Simulation summary

With r2SCAN+rVV10, we obtain for the reaction Ti-O + H2O → Ti-OH + H-O of one molecule with one Ti-O bond in amorphous TiO2 (at one 1.82 Å bond picked for a low product, with the attacked Ti bonded to 5 O, and the leaving O to 2 Ti at an angle of 146° to the bond, in the product) (remark: a learned potential made the glass; other bonds change too; the attacked bond doesn't fully break) a q$_{Bader}$(attacked Ti) of 2.31 e, a leaving O Bader charge of -1.24 e, a Bader effective charge of the O atom originating from the molecule of -1.27 e and an atoms-in-molecules (AIM) net charge of the transferred hydrogen of 0.66 e.